Calculations on tetragonal Sc₄GeS₃ (I4/mmm) with r²SCAN yield a r2SCAN resistivity of a square wire of width 8 nm at 300 K, including any spin-orbit correction of 35.4 micro-ohm cm, an electron Drude lifetime τD at T = 300 K from r2SCAN, with spin–orbit correction if any of 10.6 fs, a ρph(77 K) from Ziman's resistivity formula of 2.43 micro-ohm cm, a bare plasma frequency from the r2SCAN functional, after any correction for spin-orbit effects of 4.59 eV, a phonon-limited TCR at 300 K (r2SCAN, including any SOC correction) of 0.383 % per K and a resistivity along the most resistive direction divided by that along the least resistive (r²SCAN, any spin-orbit correction included) of 1.03. With r²SCAN, we obtain for monoclinic Ti₂Nb₅ (C2/m) (spin-orbit: if heavy) a r2SCAN resistivity of a square wire of width 8 nm at 300 K, including any spin-orbit correction of 65.2 micro-ohm cm. With r²SCAN, we obtain for β-divanadium nitride (P-31m) a r2SCAN resistivity of a square wire of width 8 nm at 300 K, including any spin-orbit correction of 39.9 micro-ohm cm, an electron Drude lifetime τD at T = 300 K from r2SCAN, with spin–orbit correction if any of 10.5 fs, a ρph(77 K) from Ziman's resistivity formula of 3.31 micro-ohm cm, a bare plasma frequency from the r2SCAN functional, after any correction for spin-orbit effects of 3.54 eV, a phonon-limited TCR at 300 K (r2SCAN, including any SOC correction) of 0.409 % per K and a resistivity along the most resistive direction divided by that along the least resistive (r²SCAN, any spin-orbit correction included) of 1.37. With r²SCAN, we obtain for NaIn (Fd-3m) a r2SCAN resistivity of a square wire of width 8 nm at 300 K, including any spin-orbit correction of 90.2 micro-ohm cm, an electron Drude lifetime τD at T = 300 K from r2SCAN, with spin–orbit correction if any of 21.1 fs, a ρph(77 K) from Ziman's resistivity formula of 5.85 micro-ohm cm, a bare plasma frequency from the r2SCAN functional, after any correction for spin-orbit effects of 2.90 eV, a phonon-limited TCR at 300 K (r2SCAN, including any SOC correction) of 0.343 % per K and a resistivity along the most resistive direction divided by that along the least resistive (r²SCAN, any spin-orbit correction included) of 1.00. Calculations on Ti3SiC2 (P63/mmc) with r²SCAN yield a r2SCAN resistivity of a square wire of width 8 nm at 300 K, including any spin-orbit correction of 32.6 micro-ohm cm, an electron Drude lifetime τD at T = 300 K from r2SCAN, with spin–orbit correction if any of 14.2 fs, an electrical resistivity due to phonon scattering at 77 K in the Ziman approximation, using r2SCAN with any correction for spin-orbit interaction of 1.69 micro-ohm cm, a bare plasma frequency from the r2SCAN functional, after any correction for spin-orbit effects of 4.28 eV, a phonon-limited TCR at 300 K (r2SCAN, including any SOC correction) of 0.440 % per K and a resistivity along the most resistive direction divided by that along the least resistive (r²SCAN, any spin-orbit correction included) of 1.34. With r²SCAN, we obtain for tetragonal CaCo₂Si₂ (I4/mmm) a r2SCAN resistivity of a square wire of width 8 nm at 300 K, including any spin-orbit correction of 21.2 micro-ohm cm, an electron Drude lifetime τD at T = 300 K from r2SCAN, with spin–orbit correction if any of 25.0 fs, an electrical resistivity due to phonon scattering at 77 K in the Ziman approximation, using r2SCAN with any correction for spin-orbit interaction of 1.06 micro-ohm cm, a bare plasma frequency from the r2SCAN functional, after any correction for spin-orbit effects of 4.12 eV, a phonon-limited TCR at 300 K (r2SCAN, including any SOC correction) of 0.406 % per K and a resistivity anisotropy ρ_max/ρ_min of 1.68. With r²SCAN, we obtain for cubic V (vanadium) (Im-3m) a r2SCAN resistivity of a square wire of width 8 nm at 300 K, including any spin-orbit correction of 32.3 micro-ohm cm, a Drude relaxation time at 300 K of 2.62 fs, an electrical resistivity due to phonon scattering at 77 K in the Ziman approximation, using r2SCAN with any correction for spin-orbit interaction of 4.03 micro-ohm cm, a plasma energy ħω_p (r2SCAN) of 8.22 eV, a phonon-limited TCR at 300 K (r2SCAN, including any SOC correction) of 0.366 % per K and a resistivity along the most resistive direction divided by that along the least resistive (r²SCAN, any spin-orbit correction included) of 1.00. When it is measured, the plasma energy is 4.92 eV (from infrared Drude fit, optical). Calculations on TiRh2 (Cmmm) (spin-orbit: if heavy) with r²SCAN yield a r2SCAN resistivity of a square wire of width 8 nm at 300 K, including any spin-orbit correction of 21.5 micro-ohm cm. With r²SCAN, we obtain for orthorhombic Nb₄SiC₂ (Cmcm) a r2SCAN resistivity of a square wire of width 8 nm at 300 K, including any spin-orbit correction of 65.8 micro-ohm cm, an electron Drude lifetime τD at T = 300 K from r2SCAN, with spin–orbit correction if any of 10.8 fs, an electrical resistivity due to phonon scattering at 77 K in the Ziman approximation, using r2SCAN with any correction for spin-orbit interaction of 5.76 micro-ohm cm, a bare plasma frequency from the r2SCAN functional, after any correction for spin-orbit effects of 3.01 eV, a phonon-limited TCR at 300 K (r2SCAN, including any SOC correction) of 0.407 % per K and a resistivity anisotropy ρ_max/ρ_min of 1.37. Calculations on orthorhombic ZrMoGe (Pnma) with r²SCAN yield a r2SCAN resistivity of a square wire of width 8 nm at 300 K, including any spin-orbit correction of 55.0 micro-ohm cm, an electron Drude lifetime τD at T = 300 K from r2SCAN, with spin–orbit correction if any of 13.8 fs, an electrical resistivity due to phonon scattering at 77 K in the Ziman approximation, using r2SCAN with any correction for spin-orbit interaction of 5.10 micro-ohm cm, a plasma energy ħω_p (r2SCAN) of 2.99 eV, a phonon-limited TCR at 300 K (r2SCAN, including any SOC correction) of 0.372 % per K and a resistivity along the most resistive direction divided by that along the least resistive (r²SCAN, any spin-orbit correction included) of 1.68. Calculations on cubic Sc₂RhGa (Fm-3m) (spin-orbit: if heavy) with r²SCAN yield a r2SCAN resistivity of a square wire of width 8 nm at 300 K, including any spin-orbit correction of 31.1 micro-ohm cm. Calculations on hexagonal LaNi₂Rh₃ (P6/mmm) with r²SCAN yield a r2SCAN resistivity of a square wire of width 8 nm at 300 K, including any spin-orbit correction of 32.9 micro-ohm cm, an electron Drude lifetime τD at T = 300 K from r2SCAN, with spin–orbit correction if any of 8.6 fs, an electrical resistivity due to phonon scattering at 77 K in the Ziman approximation, using r2SCAN with any correction for spin-orbit interaction of 4.42 micro-ohm cm, a plasma energy ħω_p (r2SCAN) of 4.77 eV, a phonon-limited TCR at 300 K (r2SCAN, including any SOC correction) of 0.356 % per K and a resistivity along the most resistive direction divided by that along the least resistive (r²SCAN, any spin-orbit correction included) of 1.05. With r²SCAN, we obtain for tetragonal Y₂MgGa₂ (P4/mbm) a r2SCAN resistivity of a square wire of width 8 nm at 300 K, including any spin-orbit correction of 44.2 micro-ohm cm, an electron Drude lifetime τD at T = 300 K from r2SCAN, with spin–orbit correction if any of 10.1 fs, an electrical resistivity due to phonon scattering at 77 K in the Ziman approximation, using r2SCAN with any correction for spin-orbit interaction of 7.82 micro-ohm cm, a plasma energy ħω_p (r2SCAN) of 3.23 eV, a phonon-limited TCR at 300 K (r2SCAN, including any SOC correction) of 0.356 % per K and a resistivity along the most resistive direction divided by that along the least resistive (r²SCAN, any spin-orbit correction included) of 1.64. Calculations on monoclinic Ba₃LaO₄ (C2/m) with r²SCAN yield a r2SCAN resistivity of a square wire of width 8 nm at 300 K, including any spin-orbit correction of 58.9 micro-ohm cm, a Drude relaxation time at 300 K of 11.9 fs, an electrical resistivity due to phonon scattering at 77 K in the Ziman approximation, using r2SCAN with any correction for spin-orbit interaction of 4.10 micro-ohm cm, a plasma energy ħω_p (r2SCAN) of 3.52 eV, a phonon-limited TCR at 300 K (r2SCAN, including any SOC correction) of 0.385 % per K and a resistivity along the most resistive direction divided by that along the least resistive (r²SCAN, any spin-orbit correction included) of 1.19. With r²SCAN, we obtain for trigonal Zr₃Tc₂Pd (P-3m1) (spin-orbit: if heavy) a r2SCAN resistivity of a square wire of width 8 nm at 300 K, including any spin-orbit correction of 38.7 micro-ohm cm. Calculations on tetragonal Y₄Al₂O (I4/mmm) with r²SCAN yield a r2SCAN resistivity of a square wire of width 8 nm at 300 K, including any spin-orbit correction of 146.3 micro-ohm cm, an electron Drude lifetime τD at T = 300 K from r2SCAN, with spin–orbit correction if any of 17.0 fs, a ρph(77 K) from Ziman's resistivity formula of 20.05 micro-ohm cm, a bare plasma frequency from the r2SCAN functional, after any correction for spin-orbit effects of 1.60 eV, a phonon-limited TCR at 300 K (r2SCAN, including any SOC correction) of 0.358 % per K and a resistivity along the most resistive direction divided by that along the least resistive (r²SCAN, any spin-orbit correction included) of 1.54. With r²SCAN, we obtain for C54 titanium disilicide (Fddd) a r2SCAN resistivity of a square wire of width 8 nm at 300 K, including any spin-orbit correction of 22.4 micro-ohm cm, an electron Drude lifetime τD at T = 300 K from r2SCAN, with spin–orbit correction if any of 15.5 fs, an electrical resistivity due to phonon scattering at 77 K in the Ziman approximation, using r2SCAN with any correction for spin-orbit interaction of 0.73 micro-ohm cm, a bare plasma frequency from the r2SCAN functional, after any correction for spin-orbit effects of 5.32 eV, a phonon-limited TCR at 300 K (r2SCAN, including any SOC correction) of 0.424 % per K and a resistivity along the most resistive direction divided by that along the least resistive (r²SCAN, any spin-orbit correction included) of 1.13. With r²SCAN, we obtain for trigonal Sc₂TiN₃ (P-3m1) (spin-orbit: if heavy) a r2SCAN resistivity of a square wire of width 8 nm at 300 K, including any spin-orbit correction of 33.3 micro-ohm cm. Calculations on ScZr3N4 (Pm-3m) with r²SCAN yield a r2SCAN resistivity of a square wire of width 8 nm at 300 K, including any spin-orbit correction of 20.2 micro-ohm cm, an electron Drude lifetime τD at T = 300 K from r2SCAN, with spin–orbit correction if any of 6.5 fs, a ρph(77 K) from Ziman's resistivity formula of 0.96 micro-ohm cm, a bare plasma frequency from the r2SCAN functional, after any correction for spin-orbit effects of 7.72 eV, a phonon-limited TCR at 300 K (r2SCAN, including any SOC correction) of 0.446 % per K and a resistivity along the most resistive direction divided by that along the least resistive (r²SCAN, any spin-orbit correction included) of 1.00. Calculations on Ti4CuGa3Ge2 (P2/m) (spin-orbit: if heavy) with r²SCAN yield a r2SCAN resistivity of a square wire of width 8 nm at 300 K, including any spin-orbit correction of 50.3 micro-ohm cm. Calculations on Y3GeSe2 (Immm) with r²SCAN yield a r2SCAN resistivity of a square wire of width 8 nm at 300 K, including any spin-orbit correction of 33.0 micro-ohm cm, an electron Drude lifetime τD at T = 300 K from r2SCAN, with spin–orbit correction if any of 15.0 fs, an electrical resistivity due to phonon scattering at 77 K in the Ziman approximation, using r2SCAN with any correction for spin-orbit interaction of 3.00 micro-ohm cm, a plasma energy ħω_p (r2SCAN) of 4.04 eV, a phonon-limited TCR at 300 K (r2SCAN, including any SOC correction) of 0.362 % per K and a resistivity along the most resistive direction divided by that along the least resistive (r²SCAN, any spin-orbit correction included) of 1.23. Calculations on hexagonal Zr₂GaN (P6₃/mmc) with r²SCAN yield a r2SCAN resistivity of a square wire of width 8 nm at 300 K, including any spin-orbit correction of 44.5 micro-ohm cm, an electron Drude lifetime τD at T = 300 K from r2SCAN, with spin–orbit correction if any of 10.2 fs, a ρph(77 K) from Ziman's resistivity formula of 4.54 micro-ohm cm, a bare plasma frequency from the r2SCAN functional, after any correction for spin-orbit effects of 4.04 eV, a phonon-limited TCR at 300 K (r2SCAN, including any SOC correction) of 0.378 % per K and a resistivity along the most resistive direction divided by that along the least resistive (r²SCAN, any spin-orbit correction included) of 1.18. With r²SCAN, we obtain for monoclinic Ni₇Si₃ (C2/m) a r2SCAN resistivity of a square wire of width 8 nm at 300 K, including any spin-orbit correction of 29.7 micro-ohm cm, an electron Drude lifetime τD at T = 300 K from r2SCAN, with spin–orbit correction if any of 15.3 fs, an electrical resistivity due to phonon scattering at 77 K in the Ziman approximation, using r2SCAN with any correction for spin-orbit interaction of 3.18 micro-ohm cm, a bare plasma frequency from the r2SCAN functional, after any correction for spin-orbit effects of 3.82 eV, a phonon-limited TCR at 300 K (r2SCAN, including any SOC correction) of 0.372 % per K and a resistivity anisotropy ρ_max/ρ_min of 1.63. Calculations on trigonal TiV₂C₃ (P-3m1) (spin-orbit: if heavy) with r²SCAN yield a r2SCAN resistivity of a square wire of width 8 nm at 300 K, including any spin-orbit correction of 61.0 micro-ohm cm.